DFT results

Within HISS+SOC, Hf3C2 [R-3m] is found to have a density of states within about 0.2 eV of the Fermi energy of 0.424 states/eV per atom. Ti2Si2TeSe [P4mm, #99] (on the lattice of Zr2Si2TeSe) was studied in DFT (PBEsol), where its mean nearest-neighbour distance equals 2.680 Å and its mean Ti-site bond distance (CN = 8) equals 2.741 Å. Within vdW-DF-C09, RbAuSe [Cmcm] (on the lattice of CsAuSe) is found to have a directional harmonic mean hole mass ⟨1/mh*⟩⁻¹ of 0.883 m_0. PdNb2Se6 [C2/m, #12] (on the lattice of PdNb2S6) was studied in r2SCAN+rVV10, where its mean nearest-neighbour distance equals 2.493 Å and its mean Se-site bond distance (CN = 3) equals 2.557 Å. CdZn3STe3 [R3m, #160] was studied in DFT (PBEsol), where its formation energy equals -0.4 eV/atom. Within DFT (PBEsol), NaIrS2 [P-3m1, #164] is found to have a formation energy of -0.7 eV/atom. Within DFT (r2SCAN), SnSiO4 [Cmmm, #65] (remark: without LO-TO splitting) is found to have a highest-frequency Γ mode without LO–TO splitting of 859 cm⁻¹. HfSnO4 [Cmmm, #65] (-4.5% biaxial strain in the (001) plane) was studied in HSE06+BSE, where its refractive index at 589 nm including excitonic effects equals 2.068.